crystal, symmetry, functional, result
(BrCl)(ICl), Aem2, r2SCAN+D4, density 3.61 g/cm³; energy above competing phases 112 meV/atom
ZrAc2MgO6, C2/m, r²SCAN, energy of formation -3.59 eV/atom
Mn2HfK4As4, I-42m, r2SCAN+rVV10, largest atomic moment 4.23 μB; magnetisation 0.00 T; lead of parallel spins over the best other order -61 meV per magnetic atom
Rb2Te2, Pbam, HSE06 with spin-orbit coupling, excess of the least direct gap over the band gap by HSE06 with spin-orbit coupling 0.08 eV; narrowing of HSE06's band gap by spin-orbit coupling 0.05 eV
GdMgCu2, Fm-3m, GGA-PBE, bulk modulus 67 GPa
RaThBr6, C2/m, HSE, computed band gap 4.26 eV
MnLa2SiO6, R-3, r2SCAN+U, largest atomic moment 4.18 μB; magnetisation 0.00 T; lead of parallel spins over the best other order -7 meV per magnetic atom
Co2La2O3Se2, I4/mmm, r²SCAN, lead of parallel spins with both orders on one structure -48.3 meV per magnetic atom; change of the lead of parallel spins for each 1% more volume -0.72 meV per magnetic atom; size of the moments with parallel spins over that in the opposed order 1.02; excess volume of parallel spins over the opposed order -0.19 %; size of the change in the lead of parallel spins for 1% more volume 0.72 meV per magnetic atom; size of the change of volume that would bring the two orders level 49.9 %
Rh2CaO4, Pnma, HSE, computed band gap 2.77 eV
Ga3Co2Gd, P6/mmm, r²SCAN, volume 15.6 Å³/atom
Nb3U, Fm-3m, r²SCAN, net moment 0.00 μB/atom
SrGe3O6, P-31c, r²SCAN, density 5.19 g/cm³; energy above competing phases 155 meV/atom; cohesive energy 4.98 eV/atom
Ti2ScKO6, Pmc21, r2SCAN+U, energy of formation -3.22 eV/atom
Au2In2Sn, P63/mmc, r²SCAN, shear modulus 19 GPa; Young's modulus 54 GPa
CuLiO2, R-3m, HSE, computed least direct gap 2.76 eV; density 5.00 g/cm³
K4Li2Cd2S5, I-4m2, r2SCAN+rVV10, net moment 0.00 μB/atom